CH3O/Ru(10-15) precovered with dmbd at a density of 1.2 nm⁻², 1.69 nm² cell, dmbd: 2,3-dimethylbutadiene
functional: RPBE//rev-vdW-DF2
remark: the same calculation in rev-vdW-DF2 missed its lab check on clean surfaces
E_form (ref. CH4(g), H2O(g), H2(g)): 0.66 eV